[r²SCAN+rVV10] TlRbGeOSeS (C2/m, monoclinic): formation energy from the elements = -1.10 eV per atom
[DFT (r2SCAN)] RhHf₃C (Cmcm, orthorhombic): formation energy from the elements = -0.81 eV per atom
[DFT (r2SCAN)] Ni4RhZn5 (P4/mmm): width of the hyperbolic frequency range = 0.00 eV, avg. Im ε_inter for λ from 800 to 2500 nm = 33
[DFT (r2SCAN)] Mo₂V (C2/m, monoclinic): reflectance at 450 nm = 57 %, reflectance at 550 nm = 59 %, reflectance at 633 nm = 59 %, reflectance at 650 nm = 60 %